DFT results

Crystal & Space group & Case & Functional & Remark & Result \\
\hline
zircon-type HfSiO$_{4}$ & - & complex of a substitutional P impurity at the Si site and a Si vacancy ($\mathrm{P_{Si}}$–$\mathrm{V_{Si}}$), defect charge 0, electron spin 1/2, point symmetry ~C1 & HSE06 & - & spin population summed over all Hf atoms 0.00 electrons; spin population summed over all O atoms 1.00 electrons; spin population summed over all P atoms 0.00 electrons; spin population summed over all Si atoms 0.00 electrons \\
Ni(CO)4 adsorbed on Al/Ni-terminated NiAl(110) precovered with 5.3 CH3 per nm² & - & 0.94 nm² cell & rev-vdW-DF2 & - & shortest adsorbate-surface Ni-Ni bond length 2.52 Å; smallest bond length between Ni of the adsorbate and Al of the surface 2.67 Å; smallest bond length between C of the adsorbate and Ni of the surface 1.79 Å; longest Ni–C bond in the adsorbed species 2.16 Å; longest C–O bond in the adsorbed species 1.18 Å \\
monoclinic ZrO$_{2}$ & - & substitutional F impurity at the O site ($\mathrm{F_{O}}$), O site, CN = 3 (Zr), d$_{avg}$ = 2.09 Å, M = 0 μB (q = +1), 1 μB (q = 0) & HISS + one-dimensional multiphonon theory with HSE06 coupling & from an extrapolated curve; near or past the s-wave limit, so it only shows fast capture; such values missed their lab check badly, and real capture can be far faster & direct multiphonon electron capture cross-section at 300 K, charge state +1 1e-13 cm² \\
a shorted capacitor of tetragonal (P4mm) PbTiO3 (001) between Cu(001) electrodes & - & 17 cation planes thick, ending in TiO2, fcc Cu strained to fit the film, abrupt single-domain model, planes counted from the interface that the polarization points away from & r2SCAN+rVV10 & not checked against measurements; the electrode is strained by up to 8.7% & average Bader charge of the cations in cation plane 1 2.23 e; average Bader charge of the cations in cation plane 2 1.44 e; average Bader charge of the cations in cation plane 3 2.31 e; average Bader charge of the cations in cation plane 4 1.43 e; average Bader charge of the cations in cation plane 5 2.31 e; average Bader charge of the cations in cation plane 6 1.43 e \\
MeOH adsorbed on GaN(10-10), with one F on each top Ga and one H on each top N & - & intact molecule, surface coverage 1.01 nm^-2 & r2SCAN+rVV10 & - & min. d(H···O), H-bond with surface N-H as the donor 2.04 Å; largest Δr(C–O) upon adsorption 0.014 Å; largest Δr(O–H) upon adsorption 0.007 Å; largest Δr(C–H) upon adsorption -0.003 Å \\
Mg$_{3}$CdTe$_{4}$ & P$\bar{4}$3m, cubic & substitutional N impurity at the Te site ($\mathrm{N_{Te}}$), ordered alloy & DD-RSH-CAM & spin-orbit coupling matters here, and is left out; a charge may not be stable; a lower state may be missing; this method missed its lab check & E(+1/+3) - E$_{VBM}$ 0.23 eV; E$_{CBM}$ - E(+1/+3) 3.13 eV \\
initially bare Ge(100), with buckled dimers (p(2×2)), after adsorbing 4.7 I per nm² & - & removal of one surface atom as GeI4(g), 1.28 nm² cell & RPBE//r2SCAN+rVV10 & not checked against measurements; an upper bound & E$_{removal}$ (easiest site found, any ligands from the surface) 3.04 eV \\
amorphous In$_{2}$O$_{3}$ (a-In$_{2}$O$_{3}$) & - & In atom (with a share of the trapped electrons; neighbours O at 2.05, 2.13 and 2.23 Å; nearest metal In at 3.00 Å; 4.37 Å from the defect) at interstitial H (charge -1; as a hydroxyl; nearest metals In at 2.3 Å, In at 2.6 Å, In at 2.7 Å, In at 2.9 Å and In at 3.0 Å) & LAK ΔSCF on r2SCAN geometries & not checked against measurements; a learned potential made the glass; metals trap two of the electrons, and in HSE06 such forms are almost never as stable as charge +1; includes a lasting rearrangement of the glass; without the cell's charged background, about 0.2 eV higher per unit of positive charge & indium 3d core-level binding energy minus its mean value in the film without defects 0.14 eV \\
amorphous In-Zn oxide (In:Zn = 1:5) & - & Zn atom (bonded to 4 O and 1 H; to 4 O without the defect; 1.76 Å from the defect) at interstitial H (charge -1; as H on metal; nearest metals Zn at 1.7 Å, Zn at 1.8 Å, Zn at 2.2 Å, Zn at 2.7 Å and Zn at 2.7 Å) & r²SCAN & such values missed their lab check; a learned potential made the glass; usually not the lowest form at this charge & zinc-67 quadrupolar coupling C_Q 18.1 MHz; EFG tensor asymmetry 0.20 \\
Ga3AlP4 & P-43m & Ru on Al's site, an ordered alloy & DD-RSH-CAM & - & spectral width of the emission at T = 300 K (e⁻ capture, initial q = +1) 0.28 eV \\
diamond cubic Si & Fd$\bar{3}$m, cubic & interstitial Co atom ($\mathrm{Co_{i}}$), charge state +1, 2 unpaired electrons & r²SCAN & - & diagonal element of the isotropic on-site force-constant matrix of Co 4.6 eV/Å² \\
isolated Pt adatom at the A-type step (square microfacet) of Cu(111) & - & - & RPBE & the same calculation in r2SCAN+rVV10 missed its lab check on metal adatoms; the adatom is metastable, as it's lower once it enters or rearranges the surface & atomic adsorption energy at the ascending step edge, relative to the free atom (negative if bound) -4.771 eV \\